Simulation summary

When a Ga vacancy near the interface of HfO2 on GaN(0001) (3.5 Å into the GaN from interface 1, the Ga face, (0001), of GaN against HfO2, at a site bonded to 4 N) is calculated with HSE06 (remark: one site in one model; the defect moves or rebonds away from this site; includes a wider rearrangement of the stack; not converged with the cell's size; an unsure charge correction; this method missed its lab check), the optical (vertical) defect level for charge +4 → +3, referenced to the valence band edge of GaN is 1.51 eV, the Franck-Condon shift in the final state of the +4 → +3 charge transition is 1.27 eV and the configuration coordinate displacement ΔQ for the +4/+3 transition is 3.2 amu^½ Å. When a Ga vacancy near the interface between Al<sub>2</sub>SiO<sub>5</sub> and GaN(0001) (6.1-Å depth in GaN relative to interface 1, (0001) (Ga-polar) GaN face adjoining Al<sub>2</sub>SiO<sub>5</sub>, bonded to 4 N atoms) is calculated with HSE06 (remark: one site in one model; this method missed its lab check), the optical (vertical) defect level for charge -2 → -3, referenced to the valence band edge of GaN is 2.98 eV, the Franck-Condon shift in the final state of the -2 → -3 charge transition is 0.71 eV, the optical (vertical) defect level for charge -3 → -2, referenced to the valence band edge of GaN is 1.69 eV, the Franck-Condon shift in the final state of the -3 → -2 charge transition is 0.58 eV and the configuration coordinate displacement ΔQ for the -2/-3 transition is 1.9 amu^½ Å. When vacant Ga site near the interface of pseudomorphic Al<sub>0.5</sub>Ga<sub>0.5</sub>N on GaN(0001) (depth 1.6 Å in Al<sub>0.5</sub>Ga<sub>0.5</sub>N from interface 1, GaN Ga-face (0001) contacting Al<sub>0.5</sub>Ga<sub>0.5</sub>N, bonded to 4 N) is calculated with HSE06 (remark: one site in one model; this method missed its lab check), the optical (vertical) defect level for charge -1 → -2, referenced to the valence band edge of GaN is 2.37 eV, the Franck-Condon shift in the final state of the -1 → -2 charge transition is 0.63 eV, the optical (vertical) defect level for charge -2 → -1, referenced to the valence band edge of GaN is 1.20 eV, the Franck-Condon shift in the final state of the -2 → -1 charge transition is 0.54 eV and the configuration coordinate displacement ΔQ for the -1/-2 transition is 1.5 amu^½ Å. We ran HSE06 on a Ga vacancy near the interface of SiO<sub>2</sub> on polar GaN (5.9-Å depth in GaN relative to interface 1, (0001) (Ga-polar) GaN face adjoining SiO<sub>2</sub>, bonded to 4 N atoms) (remark: one site in one model; a metastable level; a broken-symmetry spin state; this method missed its lab check) and found that its optical (vertical) defect level for charge +1 → 0, referenced to the valence band edge of GaN is 1.11 eV, its Franck-Condon shift in the final state of the +1 → 0 charge transition is 0.38 eV, its optical (vertical) defect level for charge 0 → +1, referenced to the valence band edge of GaN is 0.25 eV, its Franck-Condon shift in the final state of the 0 → +1 charge transition is 0.48 eV and its configuration coordinate displacement ΔQ for the +1/0 transition is 2.0 amu^½ Å. When an Al vacancy near the heterointerface of Al<sub>0.25</sub>Ga<sub>0.75</sub>N grown pseudomorphically on GaN(0001) (6.1-Å depth in Al<sub>0.25</sub>Ga<sub>0.75</sub>N relative to interface 2, where Al<sub>0.25</sub>Ga<sub>0.75</sub>N meets the (000-1) N-face of GaN, 4 bonds to N) is calculated with HSE06 (remark: one site in one model; this method missed its lab check), the optical (vertical) defect level for charge -1 → -2, referenced to the valence band edge of GaN is 2.33 eV, the Franck-Condon shift in the final state of the -1 → -2 charge transition is 0.59 eV, the optical (vertical) defect level for charge -2 → -1, referenced to the valence band edge of GaN is 1.23 eV, the Franck-Condon shift in the final state of the -2 → -1 charge transition is 0.51 eV and the configuration coordinate displacement ΔQ for the -1/-2 transition is 1.6 amu^½ Å. We ran HSE06 on the Ga_Si substitutional defect near the Si<sub>3</sub>N<sub>4</sub>/GaN interface, polar-face model (5.0 Å into the amorphous Si3N4 from interface 2, the N face, (000-1), of GaN against Si3N4, at a site bonded to 4 N) (remark: one site in one model; this method missed its lab check; includes rebonding) and found that its optical (vertical) defect level for charge 0 → -1, referenced to the valence band edge of GaN is 3.41 eV, its Franck-Condon shift in the final state of the 0 → -1 charge transition is 1.25 eV and its configuration coordinate displacement ΔQ for the 0/-1 transition is 8.9 amu^½ Å.